{"compound": "YZrGe", "space_group": "I4/mmm", "method": "r²SCAN", "density of electronic states g(E) within roughly 0.2 eV on either side of the Fermi level [states/eV per atom]": 1.068}